Computed values

GGA-PBEsol gives the rearranged defect that replaces one Au with N in AlAu (P21/m) (unit cell angle β = 92°) (remark: not checked against measurements; a lower pair with a displaced host atom isn't counted) a relative formation energy of N (most stable site = 0) under extreme Au-rich conditions, at which a native defect forms at no energy cost of 0.00 eV, a relative formation energy of N (most stable site = 0) under extreme Al-rich conditions, at which a native defect forms at no energy cost of 0.00 eV and a formation energy above that of the most favorable N site, for chemical potentials at the middle of their allowed range of 0.00 eV.

r²SCAN predicts that a V_{Zr}-N_{i} pair in Zr2Si (I4/mcm) (remark: not checked against measurements) has a relative formation energy of N (most stable site = 0) under extreme Zr-rich conditions, at which a native defect forms at no energy cost of 4.95 eV, a relative formation energy of N (most stable site = 0) under extreme Si-rich conditions, at which a native defect forms at no energy cost of 2.71 eV and a formation energy above that of the most favorable N site, for chemical potentials at the middle of their allowed range of 3.71 eV.

r²SCAN gives a V_{Nb}-N_{i} pair in NbAl3 (I4/mmm) (TiAl3 prototype, Pearson symbol tI8) (remark: not checked against measurements) a relative formation energy of N (most stable site = 0) under extreme Al-rich conditions, at which a native defect forms at no energy cost of 0.00 eV, a relative formation energy of N (most stable site = 0) under extreme Nb-rich conditions, at which a native defect forms at no energy cost of 1.97 eV and a formation energy above that of the most favorable N site, for chemical potentials at the middle of their allowed range of 0.33 eV.

RPBE predicts that a V_{Ta}-N_{i} pair in TaAl3 (I4/mmm) (TiAl3 prototype, Pearson symbol tI8) (remark: not checked against measurements) has a relative formation energy of N (most stable site = 0) under extreme Al-rich conditions, at which a native defect forms at no energy cost of 0.00 eV, a relative formation energy of N (most stable site = 0) under extreme Ta-rich conditions, at which a native defect forms at no energy cost of 0.78 eV and a formation energy above that of the most favorable N site, for chemical potentials at the middle of their allowed range of 0.00 eV.